First-principles data

Formula  Symmetry  Method  Result
Pd2PtFe5  Cmmm  EAM (force field)  shear modulus (Hill average) 46.71 GPa; Young's modulus (Hill average) 127.4 GPa; Poisson's ratio (Hill average) 0.364; longitudinal speed of sound in a polycrystal 4.414 km/s; transverse speed of sound in a polycrystal 2.043 km/s; elastic Debye temperature 293.3 K
barium lead hafnium oxide (BaPb2Hf3O9)  Cmmm  BEEF-vdW  formation energy -2.91 eV per atom